DFT results

Calculations on MoIr2Ga (space group P4/mmm) with PET-OMat-S (machine-learned potential) yield a shear modulus (Hill average) of 121.4 GPa, a Young's modulus (Hill average) of 313.8 GPa, an elastic constant C11 of 475.7 GPa, an elastic constant C12 of 128.9 GPa, an elastic constant C13 of 177.3 GPa and an elastic constant C33 of 358.9 GPa.

With PET-OMat-S (machine-learned potential), we obtain for LaCoNi (space group Imma) a shear modulus (Hill average) of 30.75 GPa, a Young's modulus (Hill average) of 82.63 GPa, a Poisson's ratio (Hill average) of 0.343, a longitudinal speed of sound in a polycrystal of 4.160 km/s, a transverse speed of sound in a polycrystal of 2.032 km/s and an elastic Debye temperature of 254.4 K.

Calculations on TaTiCo₂Pt₂Al₂ (space group P2/m) (2 + 2 superlattice) with MACE-MPA-0 (machine-learned potential) yield a shear modulus (Hill average) of 66.56 GPa, a Young's modulus (Hill average) of 179.9 GPa, a Poisson's ratio (Hill average) of 0.351, a longitudinal speed of sound in a polycrystal of 5.002 km/s, a transverse speed of sound in a polycrystal of 2.395 km/s and an elastic Debye temperature of 331.6 K.

With PET-OMAD-S (machine-learned potential), we obtain for Ag₄Au₂InSn (space group P3m1) (1 + 1 superlattice) a shear modulus (Hill average) of 15.07 GPa, a Young's modulus (Hill average) of 42.99 GPa, an elastic constant C11 of 113.5 GPa, an elastic constant C12 of 84.45 GPa, an elastic constant C13 of 84.76 GPa and an elastic constant C33 of 144.6 GPa.

With DFT (PBEsol), we obtain for Li₂Lu₂Pd₂SiGe (space group R3m) (1 + 1 superlattice) a shear modulus (Hill average) of 47.95 GPa, a Young's modulus (Hill average) of 125.1 GPa, a Poisson's ratio (Hill average) of 0.304, a longitudinal speed of sound in a polycrystal of 4.376 km/s, a transverse speed of sound in a polycrystal of 2.320 km/s and an elastic Debye temperature of 307.8 K.

With DFT (PBEsol), we obtain for KNaCu₂TeSe (space group P3m1) (1 + 1 superlattice) a shear modulus (Hill average) of 21.10 GPa, a Young's modulus (Hill average) of 53.30 GPa, a highest zone-centre vibration of the computed cell of 227.0 cm⁻¹, a Poisson's ratio (Hill average) of 0.263, a longitudinal speed of sound in a polycrystal of 3.765 km/s and a transverse speed of sound in a polycrystal of 2.135 km/s.

Calculations on SnGeS4 (space group P2221) (2 + 2 superlattice) with r2SCAN meta-GGA yield a shear modulus (Hill average) of 12.15 GPa, a Young's modulus (Hill average) of 30.22 GPa, a Poisson's ratio (Hill average) of 0.244, a longitudinal speed of sound in a polycrystal of 3.269 km/s, a transverse speed of sound in a polycrystal of 1.902 km/s and an elastic Debye temperature of 211.1 K.

With Stillinger-Weber (force field), we obtain for Cd₂ZnHgS₄ (space group Pm) (1 + 1 superlattice) a shear modulus (Hill average) of 32.66 GPa, a Young's modulus (Hill average) of 84.02 GPa, a Poisson's ratio (Hill average) of 0.286, a longitudinal speed of sound in a polycrystal of 4.475 km/s, a transverse speed of sound in a polycrystal of 2.449 km/s and an elastic Debye temperature of 283.4 K.

With PET-OMAD-S (machine-learned potential), we obtain for ZrTaC₂ (space group R-3m) (1 + 1 superlattice) a shear modulus (Hill average) of 160.4 GPa, a Young's modulus (Hill average) of 398.5 GPa, a Poisson's ratio (Hill average) of 0.242, a longitudinal speed of sound in a polycrystal of 6.701 km/s, a transverse speed of sound in a polycrystal of 3.910 km/s and an elastic Debye temperature of 568.5 K.

Calculations on Hf3Zr3N2 (space group R-3) (2 + 2 superlattice) with SevenNet-l3i5 (machine-learned potential) yield a shear modulus (Hill average) of 48.56 GPa, a Young's modulus (Hill average) of 130.1 GPa, a Poisson's ratio (Hill average) of 0.340, a longitudinal speed of sound in a polycrystal of 4.549 km/s, a transverse speed of sound in a polycrystal of 2.242 km/s and an elastic Debye temperature of 286.0 K.

Calculations on Co₂HfSiGe (space group P4/mmm) (2 + 2 superlattice) with MACE-MPA-0 (machine-learned potential) yield a shear modulus (Hill average) of 84.11 GPa, a Young's modulus (Hill average) of 218.6 GPa, a Poisson's ratio (Hill average) of 0.299, a longitudinal speed of sound in a polycrystal of 5.594 km/s, a transverse speed of sound in a polycrystal of 2.995 km/s and an elastic Debye temperature of 412.6 K.

Calculations on Ca₂SiGeO₆ (space group Fm-3m) (1 + 1 superlattice) with rigid-ion Morse (force field) yield a shear modulus (Hill average) of 114.9 GPa, a Young's modulus (Hill average) of 294.5 GPa, a Poisson's ratio (Hill average) of 0.281, a longitudinal speed of sound in a polycrystal of 9.099 km/s, a transverse speed of sound in a polycrystal of 5.020 km/s and an elastic Debye temperature of 771.0 K.

With PET-MAD-S 1.6 (machine-learned potential), we obtain for Ti₆AlSn (space group P-6m2) (1 + 1 superlattice) a shear modulus (Hill average) of 40.36 GPa, a Young's modulus (Hill average) of 107.7 GPa, a highest zone-centre vibration of the computed cell of 278.4 cm⁻¹, a Poisson's ratio (Hill average) of 0.335, a longitudinal speed of sound in a polycrystal of 5.606 km/s and a transverse speed of sound in a polycrystal of 2.794 km/s.

With PET-OMat-S (machine-learned potential), we obtain for Mo₂RhCo (space group I4/mmm) a shear modulus (Hill average) of 106.7 GPa, a Young's modulus (Hill average) of 279.1 GPa, an elastic constant C11 of 309.7 GPa, an elastic constant C12 of 230.0 GPa, an elastic constant C13 of 181.3 GPa and an elastic constant C33 of 379.4 GPa.

Calculations on Co₄PdPtNi₆ (space group P3m1) (1 + 1 superlattice) with PET-OMat-S (machine-learned potential) yield a shear modulus (Hill average) of 92.60 GPa, a Young's modulus (Hill average) of 239.0 GPa, an elastic constant C11 of 349.2 GPa, an elastic constant C12 of 134.5 GPa, an elastic constant C13 of 98.33 GPa and an elastic constant C33 of 350.3 GPa.

Calculations on Pt6SnPb (space group Fm-3m) (1 + 1 superlattice) with PET-OMat-S (machine-learned potential) yield a shear modulus (Hill average) of 45.22 GPa, a Young's modulus (Hill average) of 125.2 GPa, a Poisson's ratio (Hill average) of 0.384, a longitudinal speed of sound in a polycrystal of 3.640 km/s, a transverse speed of sound in a polycrystal of 1.580 km/s and an elastic Debye temperature of 206.1 K.

Calculations on ZnCd₅SeSTe₄ (space group P3m1) (1 + 1 superlattice) with PET-OMat-S+D3(BJ) (machine-learned potential) yield a shear modulus (Hill average) of 13.43 GPa, a Young's modulus (Hill average) of 36.59 GPa, an elastic constant C11 of 62.28 GPa, an elastic constant C12 of 36.83 GPa, an elastic constant C13 of 30.47 GPa and an elastic constant C33 of 78.97 GPa.

Calculations on Pd₄NiCu₃ (space group P4/mmm) with DFT (PBEsol) yield a shear modulus (Hill average) of 47.72 GPa, a Young's modulus (Hill average) of 132.1 GPa, an elastic constant C11 of 305.6 GPa, an elastic constant C12 of 81.73 GPa, an elastic constant C13 of 184.9 GPa and an elastic constant C33 of 196.2 GPa.

With MACE-MPA-0 (machine-learned potential), we obtain for CsAuSeS (space group Pmc2₁) (2 + 2 superlattice) a shear modulus (Hill average) of 8.90 GPa, a Young's modulus (Hill average) of 23.13 GPa, a highest zone-centre vibration of the computed cell of 296.4 cm⁻¹, a Poisson's ratio (Hill average) of 0.299, a longitudinal speed of sound in a polycrystal of 2.384 km/s and a transverse speed of sound in a polycrystal of 1.276 km/s.

With rigid-ion Morse (force field), we obtain for MgZnO2 (space group P4/mmm) (3 + 3 superlattice) a shear modulus (Hill average) of 106.5 GPa, a Young's modulus (Hill average) of 266.5 GPa, a Poisson's ratio (Hill average) of 0.251, a longitudinal speed of sound in a polycrystal of 7.673 km/s, a transverse speed of sound in a polycrystal of 4.427 km/s and an elastic Debye temperature of 696.0 K.

With DFT (PBEsol), we obtain for Nb₂CoIrSi₂ (space group P-4m2) (2 + 2 superlattice) a shear modulus (Hill average) of 97.57 GPa, a Young's modulus (Hill average) of 254.0 GPa, a Poisson's ratio (Hill average) of 0.302, a longitudinal speed of sound in a polycrystal of 6.298 km/s, a transverse speed of sound in a polycrystal of 3.356 km/s and an elastic Debye temperature of 445.3 K.

With PET-OMAD-S (machine-learned potential), we obtain for V3Mo3Si2 (space group R-3) (2 + 2 superlattice) a shear modulus (Hill average) of 129.9 GPa, a Young's modulus (Hill average) of 325.6 GPa, a Poisson's ratio (Hill average) of 0.254, a longitudinal speed of sound in a polycrystal of 7.152 km/s, a transverse speed of sound in a polycrystal of 4.110 km/s and an elastic Debye temperature of 571.9 K.

Calculations on Mo₆AlPt (space group P-4m2) (2 + 2 superlattice) with EAM (force field) yield a shear modulus (Hill average) of 103.4 GPa, a Young's modulus (Hill average) of 270.0 GPa, a Poisson's ratio (Hill average) of 0.306, a longitudinal speed of sound in a polycrystal of 6.017 km/s, a transverse speed of sound in a polycrystal of 3.184 km/s and an elastic Debye temperature of 418.4 K.

Calculations on Zr₂SnPt (space group C2/m) (2 + 2 superlattice) with MACE-MPA-0 (machine-learned potential) yield a shear modulus (Hill average) of 37.04 GPa, a Young's modulus (Hill average) of 100.9 GPa, a Poisson's ratio (Hill average) of 0.363, a longitudinal speed of sound in a polycrystal of 4.225 km/s, a transverse speed of sound in a polycrystal of 1.962 km/s and an elastic Debye temperature of 236.9 K.